First-principles data

HSE06-D3(BJ)//r²SCAN+rVV10 predicts that the reaction SiCl4(g) → SiCl3* + Cl* (dissociative adsorption) at the two atoms of one dimer (bare Ge and bare Ge) on otherwise Cl-covered Ge(001)-2×1 (2.56 nm² cell) (remark: not checked against measurements) has a ΔE_ads before reaction (negative if bound) of -0.77 eV and a reaction energy with the separated reactants as the zero of energy, to the product of -1.52 eV.

RPBE//r²SCAN+rVV10 gives the reaction As(CH3)3(g) → As(CH3)2* + CH3* (dissociative adsorption; As(CH3)2 goes to the P atom and CH3 to the In atom) at the two atoms of one dimer (bare In and bare P) on clean InP(001)-2×4 with heterodimers (2.77 nm² cell) (remark: not checked against measurements) a pre-reaction adsorption energy (negative = energetically favorable) of -0.35 eV and an E_rxn of the product vs. separated reactants of -0.14 eV.

RPBE//r²SCAN+rVV10 gives the reaction O-H* + MgCp2 → O-Mg(C5H5)* + CpH (first ligand exchange) on hydroxylated monoclinic HfO2(001), with 7.6 bridging OH per nm² (1.06 nm² cell) (remark: not checked against measurements) a ΔE_ads before reaction (negative if bound) of 0.74 eV, a reaction energy with both reactants and products at infinite separation of -0.62 eV, a reaction energy at the most stable site found, from separated reactants to separated products of -1.19 eV, a reaction energy ΔE, separated reactants → adsorbed products (before desorption) of -0.29 eV and an energy required to desorb the gaseous product of -0.33 eV.

HSE06-D3(BJ)//r²SCAN+rVV10 gives the ligand transfer F* + SiHCl(CH3)2 → H* + SiFCl(CH3)2, which hands H to a top Si atom (originally bonded to 3 O and 1 F) on α-cristobalite SiO2(101) with 4.9 F per nm² (1.63 nm² cell) (remark: not checked against measurements) an adsorption energy of the reactant in the initial state, negative when bound of -0.46 eV, an energy of the separated products relative to the separated reactants of -0.01 eV, a reaction energy before product desorption, relative to the separated reactants of -0.47 eV and an E_des(product) of 0.46 eV.

HSE06-D3(BJ)//r²SCAN+rVV10 with a CCSD(T) cluster correction gives the etch step (*Si)3Si(OH) + HBr(g) → (*Si)3SiBr + H2O(g) (HBr replacing OH) on Si(111) surface with each topmost Si atom capped by a single OH (1.15 nm² cell) (remark: not checked against measurements; a proton is already shared or passed in the adsorbed state) an energy of adsorption before reaction (negative = favourable) of -0.46 eV.

HSE06-D3(BJ)//r²SCAN+rVV10 predicts that the etch step HF(g) → F (on 1 Al) + H (on 1 O), with the surface's O-Al and O-Al parted (HF splitting its H-F bond, starting over Al and O) on a-Al2O3 with a surface fluorine concentration of 7.2 at./nm² (1.11 nm² cell) (remark: not checked against measurements; one patch of a glass that a learned potential made; the surface is metastable, as it has a lower form) has an energy of adsorption before reaction (negative = favourable) of -0.90 eV and a product energy minus the sum of the isolated reactant energies of -1.28 eV.

HSE06-D3(BJ)//r²SCAN+rVV10 with a ωB97M-V cluster correction predicts that the reaction NH2(g) + H* → NH3(g) (abstraction by a radical) at a surface C atom on 4H-SiC(000-1):H surface (0.98 nm² cell) (remark: not checked against measurements) has a pre-reaction adsorption energy (negative = energetically favorable) of -0.14 eV, an E_rxn (non-interacting reactants to non-interacting products) of -0.36 eV, a ΔE (separated reactants → adsorbed products, before desorption) of -0.57 eV and a ΔE_des (gaseous product) of 0.21 eV.

r²SCAN+rVV10 gives the reaction B2H6 → H* + B2H5* (dissociative adsorption) on unpassivated Mo(110) surface (1.12 nm² cell) (remark: not checked against measurements) a ΔE_ads before reaction (negative if bound) of -1.25 eV and a reaction energy with the separated reactants as the zero of energy, to the product of -2.07 eV.

r²SCAN+rVV10 predicts that the reaction Zn(C2H5)2(g) → ZnC2H5* + C2H5* (dissociative adsorption; ZnC2H5 goes to the P atom and C2H5 to the Ga atom) at two bonded surface atoms (bare Ga and bare P) on bare (110) face of GaP (1.25 nm² cell) (remark: not checked against measurements) has a pre-reaction adsorption energy (negative = energetically favorable) of -1.13 eV and an E_rxn of the product vs. separated reactants of -1.79 eV.

HSE06-D3(BJ)//r²SCAN+rVV10 predicts that the etch step (*N)SiF3 + ClF3(g) → *N(ClF2) + SiF4(g) (ClF3 breaking the last Si-N back bond; once the site has reacted with 2 HF) on amorphous Si3N4 terminated with 4.3 F atoms and 4.3 NH groups per nm² (at the Si that starts bonded to F at 1.57, F at 1.58, F at 1.58 and N at 1.67 Å, whose 1.67 Å bond breaks, 1.16 nm² cell) (remark: not checked against measurements; one patch of a glass that a learned potential made; one site of one small amorphous model; the surface is metastable, as it has a lower form) has an energy of adsorption before reaction (negative = favourable) of -0.33 eV.

rev-vdW-DF2//r²SCAN+rVV10 gives the ligand transfer F* + SnCl4 → Cl* + SnFCl3, which hands Cl to a top Hf atom (originally bonded to 6 F) on a-HfF4 (1.39 nm² cell) (remark: not checked against measurements; one site of one small amorphous model) an adsorption energy of the reactant in the initial state, negative when bound of -0.53 eV, an energy of the separated products relative to the separated reactants of 0.55 eV, a reaction energy before product desorption, relative to the separated reactants of -0.19 eV and an E_des(product) of 0.73 eV.

ωB97M-V//r²SCAN+rVV10 predicts that the ligand transfer F* + HI → I* + HF, which hands I to the added Zr atom (originally bonded to 6 F) on (100) surface of β-ZrF4 with one ZrF4 unit added (1.54 nm² cell) (remark: not checked against measurements) has an adsorption energy of the reactant in the initial state, negative when bound of -0.30 eV, an energy of the separated products relative to the separated reactants of 0.45 eV, a reaction energy before product desorption, relative to the separated reactants of -0.09 eV and an E_des(product) of 0.54 eV.